InGa4P4As (R3m), (11-20) surface, 3.9 Å film; r2SCAN; calculated VBM–CBM gap 2.1 eV